Calculated properties

compound & symmetry & functional & remark & E$_{form}$ [eV atom⁻¹] \\
\hline
ordered In$_{0.5}$Al$_{0.5}$S & Cm, monoclinic & LAK & doubtful: it includes the strain energy of another functional's geometry & -1.05 \\
C3 K1 Mn1 N3 & Fm$\bar{3}$m, cubic & SevenNet-0 (machine-learned potential) & - & -0.20 \\